DFT results

Task: estimate the GLLB-SC result for CH$_4$ in C2/c (at 2 gigapascals).
Answer: calculated smallest direct gap 12.62 eV